Q: What does DFT-PBEsol give for Cu3Ag2Sn (space group Amm2) (+3.6% uniaxial strain along [100])?
A: The volume is 15.0 Å³/atom.